Calculations on Cs4LiNp3O12 [I4/mmm] with r2SCAN+U yield an average Bader volume of Cs of 29.1 Å^3, an average Bader volume of Li of 4.8 Å^3, an average Bader volume of Np of 13.9 Å^3 and an average Bader volume of O of 15.0 Å^3. With r2SCAN+U+rVV10, we obtain for KCdCoCl5 [C2/c] an average Bader volume of K of 21.5 Å^3, an average Bader volume of Cd of 16.0 Å^3, an average Bader volume of Co of 13.0 Å^3 and an average Bader volume of Cl of 32.1 Å^3. With r²SCAN, we obtain for InTa4Se4S4 [F-43m] an average Bader volume of In of 20.0 Å^3, an average Bader volume of Ta of 13.8 Å^3, an average Bader volume of Se of 26.9 Å^3 and an average Bader volume of S of 26.1 Å^3. Calculations on C30H32N2O2S2Si2 [P-1] with r2SCAN+rVV10 yield an average Bader volume of N of 15.9 Å^3, an average Bader volume of H of 7.0 Å^3, an average Bader volume of Si of 4.4 Å^3, an average Bader volume of C of 11.8 Å^3, an average Bader volume of O of 14.4 Å^3 and an average Bader volume of S of 26.7 Å^3. Calculations on V4W5 [C2/m] with r²SCAN yield an average Bader volume of V of 10.5 Å^3 and an average Bader volume of W of 18.0 Å^3. With r2SCAN+rVV10, we obtain for LiCuIn2Se4 [I-4] an average Bader volume of Li of 3.7 Å^3, an average Bader volume of Cu of 15.6 Å^3, an average Bader volume of In of 21.1 Å^3 and an average Bader volume of Se of 34.5 Å^3. Calculations on Mg2AgAl [Amm2] with r²SCAN yield an average Bader volume of Mg of 7.1 Å^3, an average Bader volume of Ag of 33.0 Å^3 and an average Bader volume of Al of 28.6 Å^3. With r²SCAN, we obtain for CoRhIr2 [I4/mmm] an average Bader volume of Co of 9.5 Å^3, an average Bader volume of Rh of 13.3 Å^3 and an average Bader volume of Ir of 15.5 Å^3. Calculations on LiAgYCl5 [C2/c] with r2SCAN+rVV10 yield an average Bader volume of Li of 3.7 Å^3, an average Bader volume of Ag of 21.9 Å^3, an average Bader volume of Y of 13.8 Å^3 and an average Bader volume of Cl of 31.9 Å^3. Calculations on V2Cu3Ga8 [I-43d] with r²SCAN yield an average Bader volume of V of 10.9 Å^3, an average Bader volume of Cu of 13.5 Å^3 and an average Bader volume of Ga of 17.2 Å^3. Calculations on ZnMn2O4 [I41/amd] with r2SCAN+U yield an average Bader volume of Zn of 10.8 Å^3, an average Bader volume of Mn of 7.9 Å^3 and an average Bader volume of O of 12.3 Å^3. With r²SCAN, we obtain for Fe2TiGa [Fm-3m] an average Bader volume of Fe of 14.1 Å^3, an average Bader volume of Ti of 10.1 Å^3 and an average Bader volume of Ga of 14.8 Å^3. Calculations on Sc3InGa2 [P4/mmm] with r²SCAN yield an average Bader volume of Sc of 12.8 Å^3, an average Bader volume of In of 29.4 Å^3 and an average Bader volume of Ga of 25.5 Å^3. Calculations on Y2NiRhO6 [P2_1/c] with r2SCAN+U yield an average Bader volume of Y of 11.9 Å^3, an average Bader volume of Ni of 8.3 Å^3, an average Bader volume of Rh of 10.7 Å^3 and an average Bader volume of O of 11.6 Å^3. Calculations on SrCa2Sn [Cmcm] with r²SCAN yield an average Bader volume of Sr of 28.3 Å^3, an average Bader volume of Ca of 23.1 Å^3 and an average Bader volume of Sn of 66.8 Å^3. With r2SCAN+rVV10, we obtain for BaAu4Bi2 [I4/mmm] an average Bader volume of Ba of 25.6 Å^3, an average Bader volume of Au of 24.8 Å^3 and an average Bader volume of Bi of 24.7 Å^3. Calculations on Ba3CaPdO6 [R-3c] with r²SCAN yield an average Bader volume of Ba of 23.2 Å^3, an average Bader volume of Ca of 12.0 Å^3, an average Bader volume of Pd of 11.1 Å^3 and an average Bader volume of O of 14.1 Å^3. Calculations on La2Co2Zn2C [C2/m] with r²SCAN yield an average Bader volume of La of 22.6 Å^3, an average Bader volume of Co of 15.9 Å^3, an average Bader volume of Zn of 19.8 Å^3 and an average Bader volume of C of 13.4 Å^3. Calculations on PrMg2Cu9 [P6_3/mmc] with r²SCAN yield an average Bader volume of Pr of 19.2 Å^3, an average Bader volume of Mg of 6.4 Å^3 and an average Bader volume of Cu of 15.9 Å^3. Calculations on AgMn2Cl6 [P-31m] with r2SCAN+U yield an average Bader volume of Ag of 18.0 Å^3, an average Bader volume of Mn of 10.7 Å^3 and an average Bader volume of Cl of 27.2 Å^3. Calculations on La2MnRh4As3 [P-4m2] with r²SCAN yield an average Bader volume of La of 20.6 Å^3, an average Bader volume of Mn of 12.5 Å^3, an average Bader volume of Rh of 19.1 Å^3 and an average Bader volume of As of 18.2 Å^3. Calculations on La3Sb2Se [Immm] with r2SCAN+rVV10 yield an average Bader volume of La of 24.2 Å^3, an average Bader volume of Sb of 43.5 Å^3 and an average Bader volume of Se of 35.8 Å^3. With r²SCAN, we obtain for AgAu5Bi [P4/mmm] an average Bader volume of Ag of 15.1 Å^3, an average Bader volume of Au of 20.3 Å^3 and an average Bader volume of Bi of 25.9 Å^3. Calculations on Ba4Ag3Al [Pmm2] with r²SCAN yield an average Bader volume of Ba of 34.7 Å^3, an average Bader volume of Ag of 39.4 Å^3 and an average Bader volume of Al of 38.1 Å^3. Calculations on Mn2Zn6Al [Fmmm] with r²SCAN yield an average Bader volume of Mn of 13.6 Å^3, an average Bader volume of Zn of 14.6 Å^3 and an average Bader volume of Al of 11.4 Å^3. With r²SCAN, we obtain for Sr2Ag4SnGe3 [P-4m2] an average Bader volume of Sr of 19.7 Å^3, an average Bader volume of Ag of 22.7 Å^3, an average Bader volume of Sn of 25.9 Å^3 and an average Bader volume of Ge of 23.4 Å^3. With r²SCAN, we obtain for Na4U3NpN8 [R-3m] an average Bader volume of Na of 9.1 Å^3, an average Bader volume of U of 16.7 Å^3, an average Bader volume of Np of 17.8 Å^3 and an average Bader volume of N of 17.0 Å^3. With r2SCAN+rVV10, we obtain for AgSbTe [C2/m] an average Bader volume of Ag of 20.4 Å^3, an average Bader volume of Sb of 31.0 Å^3 and an average Bader volume of Te of 32.2 Å^3. Calculations on In2SiF6 [Fmmm] with r2SCAN+rVV10 yield an average Bader volume of In of 29.9 Å^3, an average Bader volume of Si of 2.3 Å^3 and an average Bader volume of F of 13.3 Å^3. Calculations on Cs5AuI4 [I4/m] with r2SCAN+rVV10 yield an average Bader volume of Cs of 42.1 Å^3, an average Bader volume of Au of 55.0 Å^3 and an average Bader volume of I of 63.4 Å^3. Calculations on Ag5Sb [Cmmm] with r²SCAN yield an average Bader volume of Ag of 17.8 Å^3 and an average Bader volume of Sb of 22.9 Å^3. With r²SCAN, we obtain for phi-Mn3Al10 an average Bader volume of Mn of 20.9 Å^3 and an average Bader volume of Al of 13.0 Å^3.